{"compound": "ordered MgS0.875Se0.125", "space_group": "P3m1", "system": "+0.5% strain applied along the [1-100] axis", "method": "GGA-PBE", "lattice constant a [angstrom]": 4.069, "lattice parameter c [angstrom]": 26.37, "crystallographic density Dx [g/cm³]": 2.194, "mean nearest-neighbor separation [angstrom]": 2.471, "shortest Mg–neighbor distance in the first coordination shell [angstrom]": 2.461, "first-shell Mg bond distance (max.) [angstrom]": 2.595}
{"compound": "copper gallium sulfide (CuGaS2)", "space_group": "P4/mmm", "system": "-1.6% strain applied along the [001] axis", "method": "PBE+D3(BJ)", "lattice constant a [angstrom]": 3.558, "lattice parameter c [angstrom]": 4.860, "crystallographic density Dx [g/cm³]": 5.328, "mean nearest-neighbor separation [angstrom]": 2.430, "shortest Cu–neighbor distance in the first coordination shell [angstrom]": 2.430, "first-shell Cu bond distance (max.) [angstrom]": 2.516, "measured": "unstrained CuGaS2 (chalcopyrite, I-42d): density = 4.35 g/cm³"}
{"compound": "TiMoN2", "space_group": "R-3m", "method": "GGA-PBEsol", "lattice constant a [angstrom]": 2.973, "lattice parameter c [angstrom]": 14.98, "crystallographic density Dx [g/cm³]": 7.462, "mean nearest-neighbor separation [angstrom]": 2.103}
{"compound": "ordered Hf0.6Zr0.4N", "space_group": "Immm", "system": "-1.5% strain applied along the [010] axis", "method": "GGA-PBEsol", "lattice constant a [angstrom]": 3.201, "unit cell dimension b [angstrom]": 4.449, "lattice parameter c [angstrom]": 16.04, "crystallographic density Dx [g/cm³]": 11.45, "mean nearest-neighbor separation [angstrom]": 2.225, "shortest Hf–neighbor distance in the first coordination shell [angstrom]": 2.224}